DFT results

Formula	Space group	System	Theory	Result
HgCd2ZnTe4	P-4m2	-	DD-r²SCANH with spin-orbit coupling	difference between the lowest direct and fundamental band gaps (E_dir − Eg) in DD-r2SCANH 0.00 eV
Ti2GeSi2Te	P4mm	-	r2SCAN	computed band gap Eg 0.00 eV
PbBiAlTiO6	R3m	Li interstitial defect (Li_i)	r²SCAN, against HSE06's band edges	donor depth below Ec 0.72 eV; deepest defect level measured from the nearest band edge 0.72 eV
Mg4TiV3P16O48	P-1	-	r²SCAN+U	atomic volume 12.1 Å^3/atom